Calculated properties

Crystal, Symmetry, Case, Functional, Remark, "E_ads(dissociated CH4, adjacent fragments, r2SCAN) [eV]"
Mg2Pd2In, P4/mbm, (201) surface plane, r2SCAN, "on (201), nearest to Pd", 0.78